MgPtAgZn [F-43m] / r2SCAN meta-GGA / wavelength (dip in reflectance): 420 nm / reflectance (dip in reflectance): 37 %